Compound, Space group, Theory, Result
BeF6KSc, P21/m, r²SCAN shifted to the HSE06 gap, refractive index nearly perpendicular to (100) at a wavelength of 589 nm 1.47; refractive index at 589 nm at 10° to the c axis 1.48; refractive index n along [010] at λ = 589 nm 1.49
FeO6SbZn2, R3, r²SCAN+U shifted to the HSE06 gap, "refractive index for 589 nm light polarised normal to the c axis 2.14; n (E ∥ c, λ = 589 nm) 2.11"
Bi5LaO9, Cm, r²SCAN shifted to the HSE06 gap, refractive index for 589 nm light polarised at an angle of 3° to the a-axis 2.43; principal refractive index at 589 nm (axis nearly normal to the ab plane) 2.50; refractive index n along [010] at λ = 589 nm 2.52
Cs2O7Pu2, C2/m, r²SCAN shifted to the HSE06 gap, "n(589 nm, E ⊥ ab) 2.08; refractive index n along [010] at λ = 589 nm 2.29; RI at 589 nm (along a) 2.46"
NaCHN4·H2O, Pmma, r²SCAN+rVV10 shifted to the HSE06 gap, "RI at 589 nm (along a) 1.45; refractive index n along [010] at λ = 589 nm 1.73; n (E ∥ c, λ = 589 nm) 1.71"
AgCaF5, P-1, r²SCAN shifted to the HSE06 gap, refractive index at 589 nm at 50° to the c axis 1.74; refractive index for 589 nm light polarised at an angle of 50° to the a-axis 1.88; refractive index for 589 nm light polarised at an angle of 42° to the a-axis 2.24
BiSbSe3, Pnma, r²SCAN shifted to the HSE06 gap + SOC, "RI at 589 nm (along a) 4.88; refractive index n along [010] at λ = 589 nm 4.98; n (E ∥ c, λ = 589 nm) 4.44"
Bi4GeSe7, P-3m1, r²SCAN+rVV10 shifted to the HSE06 gap, "refractive index for 589 nm light polarised normal to the c axis 6.23; n (E ∥ c, λ = 589 nm) 5.14"
LiICl4, P21/c, r²SCAN+rVV10 shifted to the HSE06 gap, refractive index n along [010] at λ = 589 nm 1.97; principal refractive index at 589 nm (axis nearly normal to the ab plane) 2.29; refractive index for 589 nm light polarised at an angle of 4° to the a-axis 2.61
S4SnSr3, Pmmm, r²SCAN+rVV10 shifted to the HSE06 gap, "RI at 589 nm (along a) 2.61; refractive index n along [010] at λ = 589 nm 4.36; n (E ∥ c, λ = 589 nm) 2.60"
MgNi4O8, R-3m, r²SCAN+U shifted to the HSE06 gap, "refractive index for 589 nm light polarised normal to the c axis 2.99; n (E ∥ c, λ = 589 nm) 2.53"
Co2F8MgNa, Cmmm, r²SCAN+U shifted to the HSE06 gap, "RI at 589 nm (along a) 1.59; refractive index n along [010] at λ = 589 nm 1.52; n (E ∥ c, λ = 589 nm) 1.17"